DFT results

bare TiN(100) surface, reaction SiMe2(C2H4CF3)(NMe2) → C7H15F3NSi* + H* (by C-H scission, on the surface's metal atoms; SiMe2(C2H4CF3)(NMe2) = (dimethylamino)dimethyl(3,3,3-trifluoropropyl)silane), 1.16 nm² cell by optB88-vdW//r2SCAN+rVV10 (remark: r2SCAN+rVV10 missed its lab check on barriers) => surface reaction barrier starting from the adsorbed state 1.54 eV, TS energy relative to separated reactants 0.16 eV
clean amorphous HfO₂, reaction [C6H5N]H* + Ru(EtCp)2 → [C6H5N]Ru(EtCp)* + EtCpH (Ru(EtCp)2 = bis(ethylcyclopentadienyl)ruthenium) at a full inhibitor layer of aniline (bound by aniline → C6H6N* + H*; 1.7 per nm²), 1.19 nm² cell by HSE06-D3(BJ)//r2SCAN+rVV10 (remark: not checked against measurements; crowded by its periodic images; one patch of a glass that a learned potential made) => surface reaction barrier starting from the adsorbed state 3.58 eV